Simulation summary

At the HSE06 level, C4In2P2ScTi7 in No. 8 (near configuration) shows an electronic DOS in a window of about ±0.4 eV centered on the Fermi energy of 0.379 states/eV per atom.

According to PBEsol, a neutral titanium monovacancy in Ge6Ti2V in No. 21 (supercell of 36 atoms) has an electronic DOS in a window of about ±0.4 eV centered on the Fermi energy of 0.456 states/eV per atom.